Calculated properties

CdI2-type magnesium iodide (011̄2) surface (P3̄m1) / r2SCAN+rVV10 / E_surf: 0.22 J m⁻²
KPt (100) surface (Cmcm) / PBE / E_surf: 0.31 J m⁻²